DFT results

polar orthorhombic O2Zr
functional: PBE
formation energy per atom: -3.4 eV per atom
experiment: O2Zr (phase not stated): formation enthalpy -1090 kJ/mol